DFT-r2SCAN predicts that cubic zinc oxide in Pm-3n has a magnetic moment of 0.0 μ_B/atom. Measurements on ZnO (P63mc) find a saturation moment per atom of 0.0045 μB (298 K, defect-induced, 480 nm sputtered oxygen-tuned film; thicker films diamagnetic, SQUID magnetometry). r2SCAN+D4, from the optical spectrum gives TiMo2 in I4/mmm a Drude plasma energy ħω_p of 6.23 eV. r2SCAN+rVV10 gives Br2CZr2 MXene a ΔEf of -1.5 eV per atom. DFT-HSE06 gives CsBrO3 in R3m a calculated band-gap energy of 5.6 eV.